{"compound": "HfIn2", "space_group": "I41/amd", "system": "(001) surface, 20.1 Å film", "method": "r2SCAN+SOC", "density of states within about 0.2 eV of the Fermi energy [states/eV per atom]": 0.344}
{"compound": "Ni2SeTe2", "space_group": "No. 2", "system": "(100) slab, d_slab = 10.9 Å", "method": "HSEsol", "density of states within about 0.2 eV of the Fermi energy [states/eV per atom]": 0.392}
{"compound": "Zr8Cu", "space_group": "No. 139", "system": "(001) slab, d_slab = 6.3 Å", "method": "HSE06 hybrid DFT", "density of states within about 0.2 eV of the Fermi energy [states/eV per atom]": 1.009}
{"compound": "Li2PtAl", "space_group": "F-43m", "system": "(110) surface, 6.4 Å film", "method": "v2-sregTM", "density of states within about 0.2 eV of the Fermi energy [states/eV per atom]": 0.419}
{"compound": "Hf2CSb", "space_group": "No. 166", "system": "(11-20) slab, d_slab = 8.5 Å", "method": "HSE06 hybrid DFT", "density of states within about 0.2 eV of the Fermi energy [states/eV per atom]": 0.335}
{"compound": "Ba2MgAu", "space_group": "R3m", "system": "(11-20) surface, 19.0 Å film", "method": "HSE06 hybrid DFT", "density of states within about 0.2 eV of the Fermi energy [states/eV per atom]": 0.758}
{"compound": "fcc ruthenium metal", "system": "(110) slab, d_slab = 16.0 Å", "method": "DFT (PBEsol)", "density of states within about 0.2 eV of the Fermi energy [states/eV per atom]": 1.148}
{"compound": "Zr6PdSe2", "space_group": "No. 189", "method": "HISS", "density of states within about 0.2 eV of the Fermi energy [states/eV per atom]": 0.375}